{"compound": "SnHfGeSiO₈", "space_group": "No. 5", "method": "RPBE", "remark": "doubtful: it includes the strain energy of another functional's geometry", "enthalpy of mixing ΔH_mix from the I4̄ end members Sn₂GeSiO₈ and Hf₂GeSiO₈ [meV atom⁻¹]": -9.135}